First-principles data

Task: estimate the anisotropic Eliashberg theory in PBEsol result for NbSiAs (space group P4/nmm).
Answer: superconducting temperature by anisotropic Eliashberg theory 0.0 K
Measurements on it find a superconducting temperature of 8.2 K (PbFCl type).

Q: What does anisotropic Eliashberg theory in PBEsol give for Ti4Re3Al (space group Im-3m)?
A: The superconducting temperature by anisotropic Eliashberg theory is 3.1 K.

Task: estimate the anisotropic Eliashberg theory in PBEsol result for Sc3Be2Si2As (space group R-3m).
Answer: superconducting temperature by anisotropic Eliashberg theory 0.0 K

Task: estimate the anisotropic Eliashberg theory in PBEsol result for NaPo (space group P63/mmc).
Answer: superconducting temperature by anisotropic Eliashberg theory 1.9 K

Q: What does anisotropic Eliashberg theory in PBEsol give for Ca3Ni4In4 (space group I-43m)?
A: The superconducting temperature by anisotropic Eliashberg theory is 0.0 K.

Q: What does anisotropic Eliashberg theory in PBEsol give for PtHg (space group P4/mmm)?
A: The superconducting temperature by anisotropic Eliashberg theory is 0.0 K.

Task: estimate the anisotropic Eliashberg theory in PBEsol result for Zr3CdAl (space group Cmmm).
Answer: superconducting temperature by anisotropic Eliashberg theory 1.9 K

Task: estimate the anisotropic Eliashberg theory in PBEsol result for TiWC2 (space group R-3m).
Answer: superconducting temperature by anisotropic Eliashberg theory 8.7 K

Q: What does anisotropic Eliashberg theory in PBEsol give for LaAgAl2 (space group R-3m)?
A: The superconducting temperature by anisotropic Eliashberg theory is 1.8 K.

Task: estimate the anisotropic Eliashberg theory in PBEsol result for NaIn2Sn (space group P4/mmm).
Answer: superconducting temperature by anisotropic Eliashberg theory 2.3 K

Task: estimate the anisotropic Eliashberg theory in PBEsol result for ZrNb3 (space group P4/nmm).
Answer: superconducting temperature by anisotropic Eliashberg theory 18.1 K
When Zr0.25Nb0.75 (alloy, Im-3m) is measured, the superconducting temperature is 10.9 K (cold-worked and annealed at 700 C).

Task: estimate the anisotropic Eliashberg theory in PBEsol result for Zr3Bi (space group Pm-3n).
Answer: superconducting temperature by anisotropic Eliashberg theory 12.1 K
As measured, it has a superconducting temperature of 3.4 K (A15).

Task: estimate the anisotropic Eliashberg theory in PBEsol result for NbTcSb (space group F-43m).
Answer: superconducting temperature by anisotropic Eliashberg theory 13.6 K

Task: estimate the anisotropic Eliashberg theory in PBEsol result for Ca2CuH6 (space group I4/mmm).
Answer: superconducting temperature by anisotropic Eliashberg theory 5.7 K

Task: estimate the anisotropic Eliashberg theory in PBEsol result for Ra2Pt (space group R-3m).
Answer: superconducting temperature by anisotropic Eliashberg theory 0.0 K

Q: What does anisotropic Eliashberg theory in PBEsol give for PdSbAs (space group P213)?
A: The superconducting temperature by anisotropic Eliashberg theory is 0.0 K.

Task: estimate the anisotropic Eliashberg theory in PBEsol result for La3Lu (space group I4/mmm).
Answer: superconducting temperature by anisotropic Eliashberg theory 7.9 K

Q: What does anisotropic Eliashberg theory in PBEsol give for Th2ZnSi3 (space group P-6m2)?
A: The superconducting temperature by anisotropic Eliashberg theory is 0.2 K.

Task: estimate the anisotropic Eliashberg theory in PBEsol result for NbWB2 (space group Amm2).
Answer: superconducting temperature by anisotropic Eliashberg theory 2.7 K

Q: What does anisotropic Eliashberg theory in PBEsol give for PdCuH (space group P4/mmm)?
A: The superconducting temperature by anisotropic Eliashberg theory is 0.2 K.

Q: What does anisotropic Eliashberg theory in PBEsol give for ReOs3 (space group P63/mmc)?
A: The superconducting temperature by anisotropic Eliashberg theory is 0.1 K.

Q: What does anisotropic Eliashberg theory in PBEsol give for Li3Be2GeSi (space group R3m)?
A: The superconducting temperature by anisotropic Eliashberg theory is 3.5 K.

Q: What does anisotropic Eliashberg theory in PBEsol give for Ti2TaGe (space group P4/mmm)?
A: The superconducting temperature by anisotropic Eliashberg theory is 1.2 K.

Q: What does anisotropic Eliashberg theory in PBEsol give for ScRu2In (space group Fm-3m)?
A: The superconducting temperature by anisotropic Eliashberg theory is 4.7 K.